{"compound": "In2CoSc3", "space_group": "P4/mmm", "system": "neutral cobalt self-interstitial (Co_i), 24-atom simulation cell", "method": "HISS", "density of states within about 0.4 eV of the Fermi level [states/eV per atom]": 0.266, "spin polarisation near the Fermi level [%]": 21.92, "net spin moment of the cell [μB]": 4.413, "largest spin moment on one atom [μB]": 1.812}
{"compound": "YRhAl5", "space_group": "P4/mmm", "method": "PBEsol", "remark": "doubtful", "density of states within about 0.4 eV of the Fermi level [states/eV per atom]": 0.249}
{"compound": "ordered Cd0.8Zn0.2S0.8Se0.2(010) surface", "space_group": "Imm2", "system": "film thickness 6.1 Å", "method": "r2SCAN", "ionization potential [eV]": 5.9}
{"compound": "Pt2Rh2Ti3", "space_group": "C2/m", "system": "platinum-site zinc (Zn_Pt), 1 in every 8 substituted", "method": "r2SCAN", "lattice constant a [Å]": 8.432, "lattice constant b [Å]": 3.920, "lattice constant c [Å]": 6.563, "mean distance from the doped site to its 12 nearest neighbours [Å]": 2.778, "change in volume per atom [%]": -0.125}